Calculated properties

Compound	Symmetry	Functional	Result
Zn5S2SeTe2	#8	PET-MAD-S 1.6 (machine-learned potential)	G_H 29.16 GPa; Young's modulus (Voigt–Reuss–Hill average) 75.03 GPa; ν (Hill average) 0.286; polycrystalline longitudinal sound velocity 4.361 km/s; polycrystalline transverse sound velocity 2.386 km/s; elastic Debye temperature θ_D 276.5 K
Ba2Cu2O3	#12	DFT-PBEsol	G_H 17.92 GPa; Young's modulus (Voigt–Reuss–Hill average) 48.18 GPa; ν (Hill average) 0.344; polycrystalline longitudinal sound velocity 3.806 km/s; polycrystalline transverse sound velocity 1.855 km/s
HfTiS2Se2	P2/m	rVV10	G_H 23.64 GPa; Young's modulus (Voigt–Reuss–Hill average) 58.65 GPa; ν (Hill average) 0.240
Fe5Co6Ge	#71	PET-OMat-S (machine-learned potential)	G_H 75.02 GPa; Young's modulus (Voigt–Reuss–Hill average) 196.5 GPa; ω_max(Γ) of the simulation cell 278.1 cm⁻¹; ν (Hill average) 0.310; polycrystalline longitudinal sound velocity 5.687 km/s; polycrystalline transverse sound velocity 2.986 km/s
SnSi3Se8	C2	DFT-r2SCAN	G_H 13.99 GPa; Young's modulus (Voigt–Reuss–Hill average) 34.46 GPa; ν (Hill average) 0.231; polycrystalline longitudinal sound velocity 3.119 km/s; polycrystalline transverse sound velocity 1.843 km/s; elastic Debye temperature θ_D 200.1 K
Fe13Sn2Ge	#123	PET-OMat-S (machine-learned potential)	G_H 50.56 GPa; Young's modulus (Voigt–Reuss–Hill average) 132.8 GPa; ω_max(Γ) of the simulation cell 290.9 cm⁻¹; enthalpy of mixing ΔH_mix from the Pm-3m end members Fe13Ge3 and Fe13Sn3 6.858 meV atom⁻¹; ν (Hill average) 0.314; polycrystalline longitudinal sound velocity 4.683 km/s
K2TeI4	I4/mmm	PBEsol+D3	G_H 5.81 GPa; Young's modulus (Voigt–Reuss–Hill average) 14.92 GPa; elastic tensor component C11 33.50 GPa; elastic tensor component C12 7.76 GPa; elastic tensor component C13 2.59 GPa; elastic tensor component C33 17.54 GPa
Co5Cu3Al2	#6	EAM (force field)	G_H 41.29 GPa; Young's modulus (Voigt–Reuss–Hill average) 109.3 GPa; ω_max(Γ) of the simulation cell 391.5 cm⁻¹; enthalpy of mixing ΔH_mix from the R-3m end members Cu4Al and Co4Al 20.34 meV atom⁻¹; ν (Hill average) 0.323; polycrystalline longitudinal sound velocity 4.649 km/s
PtTeSe3S	#1	r2SCAN+rVV10	G_H 16.84 GPa; Young's modulus (Voigt–Reuss–Hill average) 43.62 GPa; enthalpy of mixing ΔH_mix from the C2/m end members PtTeSe4 and PtTeS4 1.530 meV atom⁻¹; ν (Hill average) 0.295
Zn5SSe3Te	#160	MACE-MPA-0 (machine-learned potential)	G_H 24.03 GPa; Young's modulus (Voigt–Reuss–Hill average) 62.76 GPa; elastic tensor component C11 91.55 GPa; elastic tensor component C12 36.91 GPa; elastic tensor component C13 31.06 GPa; elastic tensor component C33 104.4 GPa
Sr8BiSb2AsBr4	#6	MACE-MPA-0 (machine-learned potential)	G_H 11.28 GPa; Young's modulus (Voigt–Reuss–Hill average) 28.45 GPa; ω_max(Γ) of the simulation cell 160.4 cm⁻¹; enthalpy of mixing ΔH_mix from the P21/m end members Sr4SbAsBr2 and Sr4BiSbBr2 4.394 meV atom⁻¹; ν (Hill average) 0.261; polycrystalline longitudinal sound velocity 2.846 km/s
PbCd3S4	Cm	DFT-HSE06	G_H 10.20 GPa; Young's modulus (Voigt–Reuss–Hill average) 27.72 GPa; ν (Hill average) 0.359; polycrystalline longitudinal sound velocity 2.963 km/s; polycrystalline transverse sound velocity 1.391 km/s; elastic Debye temperature θ_D 156.4 K